aqueous oxidation of the Si-Si bond of SiH2(OH)-Si(SiH3)2GeH3 (a cluster model of SiGe) by HO2⁻, stepwise oxidative pathway, 1 M etchant, 3 added explicit waters | PBE0-D3(BJ)/SMD//B3LYP-D4 (remark: this method missed its lab check) | Gibbs free energy barrier at 25 °C (largest rise from the reactants or any preceding minimum) 34.1 kJ/mol | log10 of the per-bond transition state theory rate in s⁻¹ at 25 °C in 1 M etchant 6.8
a-Si₃N₄ with 4.3 NH₂/nm² and 4.3 NH/nm², reaction Ru(tmm)(CO)3 → Ru(tmm)(CO)2* + CO (Ru(tmm)(CO)3 = tricarbonyl(trimethylenemethane)ruthenium) at a full inhibitor layer of butylamine (bound by BuNH2 → C4H11N*; 1.7 per nm²), less one molecule per cell,, at a gas pressure of 10 Pa, in a 1.16 nm² simulation cell | transition-state theory on HSE06-D3(BJ)//r2SCAN+rVV10 (remark: not checked against measurements; a lower path may exist; an unconfirmed saddle; its edge-sharing tetrahedra may be unusually reactive; one patch of a glass that a learned potential made; other bonds change too; the slab has a lower form; the top may be a constrained point on the way into the layer; with estimated vibrations) | Arrhenius Ea of the reaction from the adsorbed state at 250 °C 1.62 eV | log10 of the rate constant from the adsorbed state in s⁻¹ at 250 °C -2.3 | log kb (base 10, backward reaction, s⁻¹) at 250 °C 3.4 | decadic logarithm of the reaction probability per incident molecule at 250 °C -13.1
W adatom on a freestanding 2H-MoTe₂ monolayer | hybrid DFT (HSE06) (remark: the defect holds the carrier little better than the perfect sheet does; the same atoms are lower as another defect; a charge is only barely stable; such values missed their lab check) | (0/1-) CTL above the VBM 1.52 eV | (0/1-) CTL below the CBM 0.05 eV | ε(0/-1) − E_vac -3.70 eV
gaseous tris(diethylamido)gallium (Ga(NEt2)3), C atom (bonded to 3 H and C; one of 6 alike), free molecule | r2SCAN ΔSCF on r2SCAN+rVV10 geometries (remark: its lab check passed, but lacked some of these elements) | C 1s XPS binding energy on the vacuum scale with single-line experimental calibration 290.06 eV | carbon 1s core-electron binding energy shift (ΔCEBE) from C bonded to 4 H in gaseous CH₄ -0.78 eV | initial-state term of ΔEB(C 1s) relative to C attached to 4 H in CH₄ gas 0.10 eV | core-hole screening part of the C 1s CLS relative to C coordinated to 4 H in an isolated CH₄ molecule -0.88 eV
TiN (100), bare, inhibitor layer of diethyl sulfide (bound by Et2S → C2H5S* + C2H5*), supercell area of 1.78 nm² | rev-vdW-DF2//r2SCAN+rVV10 (remark: r2SCAN+rVV10 missed its lab check on layers' densities and losses; its electronic state is in doubt) | reaction energy per newly adsorbed molecule as the surface density rises from 2.2 to 2.8 molecules/nm² -0.15 eV
diamond cubic Si (Fd-3m), Be on Si's site, charge -2, no free-carrier scattering, 1e20 defects/cm³ | PBEsol (partly with r2SCAN force constants) + T-matrix and Boltzmann transport (remark: the same calculation in r2SCAN missed its lab check on dopants that give free carriers) | drop in κ_lat at room temperature 17 % | defect-induced thermal resistivity at room temperature 1.6 m K/kW
ZrF₄(s) (C2/c), etch reaction ZrF4(s) + 3 iPrOH(g) → ZrF(OiPr)3(g) + 3 HF(g) | r2SCAN+rVV10 | ΔE_overall per atom removed 3.86 eV
atomic H adsorbed on amorphous SiO2 with 2.1 OSiMe3 and 2.1 OH per nm², coverage 0.69 per nm², reacted: CH4 (with CH3 from the surface, unbound) | HSE06-D3//r2SCAN+rVV10 (remark: not checked against measurements; one small patch, and a learned potential made the glass; the surface is metastable, as it has a lower form; other products may be lower) | adsorption energy with surface reaction, referenced to the gas-phase molecule (exothermic negative) -0.84 eV
dissociation of adsorbed RuOF into adsorbed RuO and F on Ru(0001) | rev-vdW-DF2 (remark: this method puts whole depositions too far uphill) | ΔE_rxn (species adsorbed separately) 0.42 eV
decomposition SiClCH₃* → SiCH₃* + Cl* over Si-terminated IrSi(011), indexed with b < a < c | rev-vdW-DF2 | silicon-chlorine distance in the activated complex (bond being broken) 3.44 Å | ν‡ (magnitude of the imaginary frequency, fixed slab) 102 cm⁻¹ | net adsorbate charge at the transition state from Bader analysis 0.46 e | ZPE correction to the forward barrier -0.02 eV
low-density a-InGaZnO₄ (ρ = 4.75 g/cm³), O atom (neighbours Ga at 1.88 Å (which has 4 O), Ga at 2.03 Å (5 O), In at 2.22 Å (5 O), In at 2.27 Å (5 O)), pristine structure from quench run 3, 1 eV line broadening, absolute energy scale set by the measured peak of ZnO | r2SCAN with half a core hole (remark: such values missed their lab check; a learned potential made the glass) | X-ray absorption onset E_onset at the O K edge (0.25 Mb criterion) 532.01 eV | O K-edge XAS centroid (528–548 eV) 539.19 eV | photon energy of the 1st of 5 absorption maxima at the oxygen K edge 534.1 eV | E_peak (O K-edge XAS, 2nd of 5 peaks) 536.4 eV | O K-edge absorption peak energy (3rd of 5 peaks) 538.5 eV | position of the 4th of 5 absorption peaks at the O K edge 540.4 eV
gaseous AlCl2(NEt2), name: dichloro(diethylamido)aluminium | ωB97M-V//ωB97X-D3(BJ) | energy change of the cation on relaxation from the neutral geometry -0.51 eV
magnesium at the coincidence-lattice interface of copper (111) with the (0001) face of β-phase Si₃N₄, solute at the most compressed of the Cu sites, 0.50 nm² of interface per solute, matching 9:1 surface unit cells, rotated 0°, Si₃N₄ at -0.3% and -0.3% strain | DFT (r2SCAN) (remark: not checked against measurements; an idealized interface, with no sites tried inside the Si3N4) | ΔE_seg (bulk Cu substitutional reference, negative = exothermic segregation) 0.12 eV
dissociation step *Mo(C₆H₆)(CO)₃ → *Mo(CO)₃ + *C₆H₆ on the (110) facet of Mo | harmonic transition-state theory on RPBE//rev-vdW-DF2 (remark: it probably has a faster way to split; only an estimate, as no saddle converged) | log10(kf/s⁻¹) at 200 °C 2.5 | log10(kf/s⁻¹) at 300 °C 4.5 | log10(kf/s⁻¹) at 400 °C 6.0 | log10 of the reverse reaction rate per site in s⁻¹ at unit coverages and 300 °C -1.3 | common logarithm of the reaction probability per molecule striking the surface from the gas at 300 °C 0.0
interstitial oxygen near the SiO₂-on-Si₀.₇₅Ge₀.₂₅(110) interface, Si₀.₇₅Ge₀.₂₅ strained to Si, 0.3 Å into the Si0.75Ge0.25 from interface 1, bonded to 2 Si at charge 0, Fermi level at the VBM of Si0.75Ge0.25, against O2 molecules | HISS (remark: one site in one model; not checked against measurements) | defect formation energy in charge state 0 -4.19 eV
β-silicon carbide, defect pair of phosphorus incorporated on the silicon sublattice and boron incorporated on the carbon sublattice (P_{Si}–B_{C}), most stable geometry for each charge state | DFT (r2SCAN) (remark: not checked against measurements) | relaxation volume in charge state 0 2.5 Å³ | formation energy sensitivity to equibiaxial tensile strain in the (001) plane for the defect with charge 0, ∂E_form/∂ε -48 meV/% | strain derivative of the defect formation energy for uniaxial stress along [110] (tensile strain positive), charge state 0, minimum over defect orientations -26 meV/% | strain derivative of the defect formation energy for uniaxial stress along [110] (tensile strain positive), charge state 0, maximum over defect orientations -25 meV/%
Hf(NMe2)4 adsorbed on bare β-Mo2N(001), molecular adsorption, coverage 0.69 nm⁻² | r2SCAN+rVV10 (remark: this method missed its lab check; the surface is metastable, as it has a lower form) | electronic adsorption energy ΔE_ads, exothermic negative -4.11 eV
amorphous In-Ga-Zn oxide (In:Ga:Zn = 3:1:2), O atom (bonded to 3 In and 1 Zn; 3.01 Å from the defect) at an O vacancy holding two H (charge +2; as one H on metal and a hydroxyl; the missing O was bonded to 2 In and 1 Ga; nearest metals In at 2.1 Å, In at 2.4 Å, Ga at 2.4 Å, Ga at 3.2 Å and Zn at 3.5 Å) | DFT (r2SCAN) (remark: such values missed their lab check; a learned potential made the glass) | NQCC C_Q for ¹⁷O -2.59 MHz | EFG tensor asymmetry 0.27
electron-impact ion-pair formation from gas-phase GaOCl giving GaCl⁺ and O⁻ | B2GP-PLYP-D3(BJ)//ωB97X-D3(BJ) (remark: not checked against measurements) | thermochemical threshold at 0 K 11.61 eV
elementary step Hf(NH)Br₂* → HfNBr₂* + H* at the Hf/N-terminated (100) surface of HfN | r2SCAN+rVV10//rev-vdW-DF2 (remark: this method puts whole depositions too far uphill; the program warned about an electronic state) | ΔE_rxn (species adsorbed separately) -0.16 eV
amorphous In-Ga-Zn oxide (In:Ga:Zn = 2:2:1), Ga atom (bonded to 4 O at 1.85 to 1.90 Å) (the higher in coupling of 2 such), defect-free, quenched sample 7 | HSE06 on r2SCAN geometries (remark: such values missed their lab check; a learned potential made the glass) | C_Q (e²qQ/h) of ⁷¹Ga 14.1 MHz
P21/c monoclinic phase of HfO₂ with Y dopants on 3.12% of cation sites and Nb co-dopants on 3.12%, fully relaxed, single Hf₃₀YNbO₆₄ SQS | r2SCAN+rVV10 (remark: not checked against measurements) | ⟨ε∞⟩ 4.63
Si₂N₂O with an amorphous structure, reaction Si-O + H2O → Si-OH + H-O of one molecule with one Si-O bond, TS, one site selected for a low TS, site geometry: d(Si–O) = 1.63 Å, ∠Si–O–Si = 122°, neighbors: 3 O + 1 N (attacked Si), 2 Si (leaving O) | r2SCAN+rVV10 (remark: a learned potential made the glass; the attacked bond doesn't fully break) | partial charge of the attacked silicon from Bader analysis 3.21 e | AIM charge on the departing oxygen atom -1.56 e | Bader charge of the oxygen from the molecule -1.40 e | Bader charge q(H) of the transferred atom 0.65 e
baddeleyite-type hafnium oxide, iron incorporated on the hafnium sublattice (Fe_{Hf}), spin-polarized, total moment 4 μB at charge state 0 and 5 μB at charge state -1 | HISS (remark: the spin is unsure; the host also self-traps holes; such values missed their lab check) | vertical photoionisation energy for hole release from charge state 0 2.14 eV
dissociation step *Co(CO)₃ → *Co(CO)₂ + *CO on the (0001) facet of Co | harmonic transition-state theory on RPBE//rev-vdW-DF2 (remark: the program warned about an electronic state) | log10 of the reverse reaction rate per site in s⁻¹ at unit coverages and 300 °C 7.9
gaseous InO(OH), name: hydroxooxoindium | CCSD(T)//ωB97X-D3(BJ) (remark: not checked against measurements) | vertical ionization energy 9.64 eV | adiabatic IP 9.41 eV | EA_v 0.77 eV | adiabatic electron affinity 1.52 eV | vertical detachment energy of the anion 2.82 eV
amorphous indium gallium zinc oxide with an atomic ratio of In:Ga:Zn = 3:1:1, O atom (neighbours In at 2.11 Å (which has 5 O), In at 2.14 Å (4 O), In at 2.18 Å (6 O); 3.23 Å from the defect) at an O vacancy (charge +1; the missing O was bonded to 4 In; nearest metals In at 1.9 Å, In at 2.1 Å, In at 2.3 Å, In at 2.8 Å and Zn at 3.8 Å) | LAK on r2SCAN geometries (remark: a learned potential made the glass; the structure isn't a minimum in HSE06; this form is never the stable one in HSE06) | local s spin magnetization inside the PAW sphere 0.007 electrons | on-site p spin magnetisation within the PAW radius 0.083 electrons
amorphous In-Ga-Zn oxide (In:Ga:Zn = 2:1:2), O atom (bonded to 2 In and 2 Ga; 2.43 Å from the defect) at an O vacancy (charge 0; the missing O was bonded to 1 In and 2 Ga; nearest metals Ga at 1.2 Å, In at 1.9 Å, Ga at 2.1 Å, Ga at 3.3 Å and Zn at 3.4 Å) | HSE06 on r2SCAN geometries (remark: such values missed their lab check; a learned potential made the glass; it may ionize in a larger cell) | NQCC C_Q for ¹⁷O -3.56 MHz
amorphous In-Ga mixed oxide with a molar In-to-Ga ratio of 3:1, Ga atom (bonded to 5 O at 1.89 to 2.18 Å), pristine structure from quench run 2 | r2SCAN with semicore states (remark: such values missed their lab check; a learned potential made the glass) | C_Q (e²qQ/h) of ⁷¹Ga -7.2 MHz
reaction Co(Cp)* + H* → Co* + CpH* on Si-terminated CoSi2(111) | rev-vdW-DF2 (remark: this method puts whole depositions too far uphill) | ΔE_rxn (species adsorbed separately) 0.98 eV
NH₂/Ge(100)-(2×1)-Cl (one Cl bonded to each dimer atom), molecular adsorption, coverage 0.78 nm⁻² | HSE06-D3//r2SCAN+rVV10 (remark: not checked against measurements; at best metastable, as a reacted form is lower in r2SCAN+rVV10; a bond of the surface opens) | electronic adsorption energy ΔE_ads, exothermic negative -1.60 eV
amorphous indium gallium zinc oxide with an atomic ratio of In:Ga:Zn = 10:1:1, O atom (neighbours Ga at 1.90 Å (which has 4 O), In at 2.09 Å (5 O), In at 2.29 Å (6 O), In at 2.29 Å (4 O); 2.69 Å from the defect) at an O vacancy (charge 0; the missing O was bonded to 3 In; nearest metals In at 2.0 Å, In at 2.1 Å, In at 2.3 Å, In at 2.9 Å and Zn at 3.2 Å), 1 eV broadening applied, energy calibrant: measured ZnO peak | LAK with a full core hole on r2SCAN geometries (remark: such values missed their lab check; a learned potential made the glass; it may ionize in a larger cell) | X-ray absorption onset E_onset at the O K edge (0.25 Mb criterion) 531.50 eV | O K-edge XAS centroid (528–548 eV) 538.25 eV | photon energy of the 1st of 3 absorption maxima at the oxygen K edge 532.5 eV | E_peak (O K-edge XAS, 2nd of 3 peaks) 534.2 eV | O K-edge absorption peak energy (3rd of 3 peaks) 537.1 eV